Computed values

According to PBEsol on HSE06 geometries, boron on the gallium site adjacent to arsenic on the nitrogen site in wurtzite GaN (charge +1, spin 1/2, about Cs symmetry, nucleus: Ga with 3 N at 1.92 to 1.93 Å and 1 As at 2.31 Å, 2.31 Å from the atom with the most spin, mean of 2 alike) has a ⁶⁹Ga quadrupole coupling constant of 11.1 MHz and an integrated spin magnetization in the atom's Voronoi volume of 0.014 electrons.
At the DD-PBE0 on HSE06 geometries level, tin on the gallium site adjacent to iron on the gallium site in β-Ga2O3 (space group #12) (charge +1, spin 5/2, on the Ga site with 6 O at a mean 2.00 Å and the Ga site with 6 O at a mean 2.00 Å, about C1 symmetry, nucleus: Ga with 4 O at 1.83 to 1.86 Å, 3.26 Å from the atom with the most spin) shows a ⁶⁹Ga quadrupole coupling constant of 14.3 MHz and an integrated spin magnetization in the atom's Voronoi volume of 0.005 electrons.